Compound & Symmetry & Functional & Incompressibility [GPa] \\
\hline
ReNi5 & Cmmm, no. 65 & DFT-PBEsol & 259 \\
Y6PdPtAg4 & I4/mmm & MACE-MPA-0 (machine-learned potential) & 70 \\